DFT results

Compound & Space group & System & Functional & Result \\
\hline
Zr$_{2}$Ni & I4/mcm & +1.2% biaxial strain in the (001) plane & PET-OMat-S (machine-learned potential) & strain energy per atom 2.904 meV per atom; average in-plane stress (tensile positive) 2.147 GPa \\
Pb$_{5}$Sn$_{5}$S$_{6}$Te$_{4}$ & Cm & -2.4% biaxial strain in the (100) plane & DFT-PBEsol & lattice constant a 30.87 angstrom; unit-cell parameter b 4.170 angstrom; length of lattice vector c 8.428 angstrom; ρ 7.204 g/cc; average nearest-neighbor distance 2.857 angstrom; shortest Te–neighbor distance in the first coordination shell 2.982 angstrom \\